Compound  Space group  System  Theory  Result  measured
monoclinic SrAuO<sub>2</sub>  No. 12  -  GGA-PBEsol  long-wavelength refractive index (mean over directions) 2.554  -
trigonal Al<sub>4</sub>PAs<sub>3</sub>  No. 156  -  GGA-PBEsol  long-wavelength refractive index (mean over directions) 3.035  -
NaAlS2  R3m  -  GGA-PBEsol  long-wavelength refractive index (mean over directions) 2.303; birefringence (extraordinary less ordinary index) -0.264  -
MgZn7SSe7  P3m1  -  GGA-PBEsol  long-wavelength refractive index (mean over directions) 2.603  -
tetragonal CsMg<sub>4</sub>P<sub>3</sub>  No. 123  -  GGA-PBEsol  long-wavelength refractive index (mean over directions) 2.605  -
monoclinic BaAuO<sub>2</sub>  No. 12  -  GGA-PBEsol  long-wavelength refractive index (mean over directions) 2.462  -
LiZn2AlO4  I-42m  -  GGA-PBEsol  long-wavelength refractive index (mean over directions) 1.896; birefringence (extraordinary less ordinary index) -0.003  -
ZnMoO4  P21/c  -  r²SCAN  long-wavelength refractive index (mean over directions) 1.521  -
monoclinic InWN<sub>3</sub>  No. 11  -  r²SCAN  long-wavelength refractive index (mean over directions) 2.744  -
rhombohedral Al<sub>7</sub>PAs<sub>6</sub>  No. 160  -  GGA-PBEsol  long-wavelength refractive index (mean over directions) 3.053  -
tetragonal Li<sub>2</sub>LaAlO<sub>4</sub>  No. 121  -  GGA-PBEsol  long-wavelength refractive index (mean over directions) 1.960; birefringence (extraordinary less ordinary index) 0.042  -
tetragonal ScGa<sub>5</sub>N<sub>6</sub>  No. 115  -  GGA-PBEsol  long-wavelength refractive index (mean over directions) 2.494  -
Ca2SSe  R-3m  -0.75% biaxial strain in the (0001) plane  GGA-PBEsol  long-wavelength refractive index (mean over directions) 2.361; birefringence (extraordinary less ordinary index) -0.002  -
tetragonal Cs<sub>2</sub>Na<sub>2</sub>STe  No. 99  -  GGA-PBEsol  long-wavelength refractive index (mean over directions) 2.072; birefringence (extraordinary less ordinary index) -0.015  -
NaGeP  P63mc  -  GGA-PBEsol  long-wavelength refractive index (mean over directions) 3.276  -
HfSn2SiO8  I-4m2  -  GGA-PBEsol  long-wavelength refractive index (mean over directions) 2.121  -
Hf3ZrO8  P2/m  -  GGA-PBEsol  long-wavelength refractive index (mean over directions) 2.197  -
GaAsS4  I-4  -  GGA-PBEsol  long-wavelength refractive index (mean over directions) 2.531  -
Sr2PCl  R-3m  -  GGA-PBEsol  long-wavelength refractive index (mean over directions) 2.364  -
K2Na2SeTe  P4mm  -  GGA-PBEsol  long-wavelength refractive index (mean over directions) 2.049  -
GaB4P4Sb  I-4  -  GGA-PBEsol  long-wavelength refractive index (mean over directions) 3.342  -
MgZrIrIn  F-43m  -  LDA  long-wavelength refractive index (mean over directions) 4.482; birefringence (extraordinary less ordinary index) 0.000  -
trigonal AlSnO<sub>3</sub>  No. 162  -  GGA-PBEsol  long-wavelength refractive index (mean over directions) 2.031  -
monoclinic CdBeSe<sub>2</sub>  No. 8  -  GGA-PBEsol  long-wavelength refractive index (mean over directions) 2.648  -
tetragonal Al<sub>2</sub>SiS  No. 122  -  GGA-PBEsol  long-wavelength refractive index (mean over directions) 3.211  -
RbKS  P42/mmc  -  GGA-PBEsol  long-wavelength refractive index (mean over directions) 1.796; birefringence (extraordinary less ordinary index) 0.001  -
trigonal Ba<sub>3</sub>STe<sub>2</sub>  No. 164  -  GGA-PBEsol  long-wavelength refractive index (mean over directions) 2.446  -
trigonal SrCa<sub>2</sub>Te<sub>3</sub>  No. 164  -  GGA-PBEsol  long-wavelength refractive index (mean over directions) 2.582; birefringence (extraordinary less ordinary index) 0.004  -
zinc blende beryllium oxide  -  +3% biaxial strain parallel to (001)  GGA-PBEsol  long-wavelength refractive index (mean over directions) 1.775; birefringence (extraordinary less ordinary index) -0.008  unstrained BeO (P63mc): size of the birefringence = 0.014 (single crystal); unstrained BeO (phase not stated): refractive index = 1.73 (single crystal, median index)
rhombohedral ScZnAlO<sub>4</sub>  No. 160  -  GGA-PBEsol  long-wavelength refractive index (mean over directions) 2.024; birefringence (extraordinary less ordinary index) -0.057  -
tetragonal MgHgZn<sub>2</sub>S<sub>4</sub>  No. 121  -  GGA-PBEsol  long-wavelength refractive index (mean over directions) 2.494  -
hexagonal Al<sub>3</sub>P<sub>2</sub>As  No. 186  -  GGA-PBEsol  long-wavelength refractive index (mean over directions) 2.958  -